First-principles data

Au2 Ga1 In2 (space group P2_1/m)
functional: r2SCAN
mean Bader basin volume (Au): 26.6 Å³
mean Bader basin volume (In): 21.0 Å³
mean Bader basin volume (Ga): 19.1 Å³

Ge2 O6 Zr1 (space group C2/c)
functional: r2SCAN
mean Bader basin volume (Zr): 10.5 Å³
mean Bader basin volume (Ge): 7.6 Å³
mean Bader basin volume (O): 16.5 Å³

Ba3 O6 Pt1 (space group C2/m)
functional: r2SCAN
mean Bader basin volume (Ba): 23.8 Å³
mean Bader basin volume (Pt): 11.1 Å³
mean Bader basin volume (O): 14.4 Å³

B6 Ru1 Yb2 (space group Pbam)
functional: r2SCAN
mean Bader basin volume (Yb): 12.4 Å³
mean Bader basin volume (Ru): 14.4 Å³
mean Bader basin volume (B): 9.0 Å³

KRaAsS4 (space group P21/m)
functional: r2SCAN+rVV10
mean Bader basin volume (K): 22.6 Å³
mean Bader basin volume (Ra): 30.2 Å³
mean Bader basin volume (As): 14.0 Å³
mean Bader basin volume (S): 34.3 Å³

Np1 O6 Rb2 Zr1 (space group Fm-3m)
functional: r2SCAN+U
mean Bader basin volume (Rb): 20.8 Å³
mean Bader basin volume (Np): 13.8 Å³
mean Bader basin volume (Zr): 10.4 Å³
mean Bader basin volume (O): 13.9 Å³

Ba1 Ge2 Pd9 (space group I4_1/amd)
functional: r2SCAN
mean Bader basin volume (Ba): 23.4 Å³
mean Bader basin volume (Pd): 17.1 Å³
mean Bader basin volume (Ge): 13.7 Å³

ordered Cd0.5Zn0.5Se (space group Cm)
functional: r2SCAN+rVV10
mean Bader basin volume (Cd): 21.6 Å³
mean Bader basin volume (Zn): 14.8 Å³
mean Bader basin volume (Se): 32.2 Å³